Task: estimate the DFT (LDA) result for a perovskite cell of 8 PbTiO3 units with 6 of its titanium atoms replaced by zirconium (disorder modeled by one SQS, zero external stress, Cc space group, a ≤ b ≤ c in pseudocubic notation) (remark: not checked against measurements; the cell is polar, so this may be a frozen ferroelectric's response; includes local shifts around the defects).
Answer: ionic polarization from formal charges 41.2 μC/cm²

Q: What does r2SCAN+rVV10 give for rutile TiO2 with 1 Ti replaced by Sb and 1 O by N in a supercell of 16 formula units (lowest-energy configuration found, zero stress, Fmm2, ideal rutile axes a ≤ b) (remark: not checked against measurements; functionals disagree on whether it's polar; the cell is polar, so this may be a frozen ferroelectric's response; undoped rutile TiO2 comes out much too soft; includes local shifts around the defects)?
A: The ionic polarization from formal charges is 3.9 μC/cm².